[HSE06+BSE] rock-salt BaO (space group Fm-3m), -2.4% biaxial strain in the (001) plane: index of refraction n at a wavelength of 589 nm accounting for electron-hole attraction = 2.164 [experiment: unstrained BaO (Fm-3m): refractive index 1.98 (at 589 nm, made by fusion)]
[MACE-MPA-0+D3(BJ) (machine-learned potential)] InGaTe3 (space group Cmc21): atomic volume = 30.9 Å³/atom
[MS-B86bl] ScZrRuRh (space group F-43m): average DOS within approximately ±0.2 eV of the Fermi level = 0.342 states/eV per atom, Fermi-surface average of v_F = 3.874 10⁵ m/s
[DFT-PBEsol] NbPtCu2 (space group P4/mmm): atomic volume = 14.1 Å³/atom
[DFT-PBEsol] Li2B2ZrO6 (space group R-3m): min. optical phonon freq. at Γ (imag. as negative) = -184.2 1/cm, ε_∞ (isotropic average) = 3.341, n_∞ (orientational average) = 1.828, extraordinary minus ordinary refractive index = -0.118
[DFT (LDA)] LiSnN (space group P63mc) (remark: doubtful: it includes the strain energy of another functional's geometry): ΔH_f = -0.38 eV/atom
[DFT-r2SCAN] MoCu4Al (space group Cmmm): room-temperature resistivity = 27.6 μΩ cm
[r²SCANh] NaBC (space group P63/mmc), +3% biaxial strain in the (0001) plane: calculated smallest valence-to-conduction band gap at the same k-point = 2.053 eV
[BEEF-vdW] Ga2O3 (space group R3m), ε_biax = -1.5% in the (0001) plane, all other strains zero: E_strain = 8.084 meV/atom, mean in-plane stress σ_∥ (positive = tensile) = -7.891 GPa
[PET-OMAD-S (machine-learned potential)] TiV2N (space group P4/nmm): isotropic shear modulus μ (Hill approximation) = 72.11 GPa, Hill-averaged Young's modulus = 192.9 GPa, C11 = 327.0 GPa, C12 = 134.1 GPa, C13 = 133.2 GPa, C33 = 323.7 GPa
[PET-OMat-S (machine-learned potential)] Zr2VAlN2 (space group Imm2): min. optical phonon freq. at Γ (imag. as negative) = -140.4 1/cm
[DFT-r2SCAN] ordered Ga0.5Al0.5N (space group P4/nmm), +4.5% shear deformation between [110] and [001]: nearest-neighbor distance averaged over all atoms = 2.024 Å, minimum first-shell distance around Al = 1.993 Å, longest Al–neighbour distance in the first coordination sphere = 2.070 Å
[DFT-r2SCAN] ordered LaTlS0.5Se1.5 (space group P3m1): hole eff. mass (directional harmonic avg.) = 0.404 m_e
[DFT (LDA)] ZrTiAu (space group Imma), with the lattice vectors of ZrTiIr: average DOS within approximately ±0.2 eV of the Fermi level = 1.368 states/eV per atom
[DFT-PBEsol] Ba2PdPtGe6 (space group Amm2): min. optical phonon freq. at Γ (imag. as negative) = 80.95 1/cm
[MACE-MPA-0 (machine-learned potential)] Sn6STe5 (space group P-3m1): atomic volume = 31.3 Å³/atom